DFT results

formula, system, method, result
intermediate in the gas-phase protonolysis reaction RhF6 + HCl → RhClF5 + HF, "quartet state, no reacting bonds besides the old Rh-F and the new H-F", ωB97X-D3(BJ), Rh-F bond length (bond that breaks during the reaction) 2.11 Å; Mayer bond order of the Rh–F bond broken in the reaction 0.36; H-Cl bond length (bond that breaks during the reaction) 1.88 Å; Mayer bond order of the H–Cl bond broken in the reaction 0.24; separation of the rhodium and chlorine atoms between which the reaction forms a bond 3.63 Å; Mayer bond order of the new Rh–Cl bond made by the reaction 0.02
protonolysis reaction RhF6(g) + CH3OH(g) → Rh(CH3O)F5(g) + HF(g), -, ωB97X-D3(BJ), length of the reacting Rh–F bond in the first reactant 1.81 Å; Mayer bond order (MBO) of the reactive Rh–F bond in the first reactant 0.90; atomic charge of Rh in the first reactant from Hirshfeld population analysis 1.05 e; R_H–O (reacting bond in reactant 2) 0.96 Å; Mayer bond order in reactant 2 of the H–O bond involved in the reaction 0.98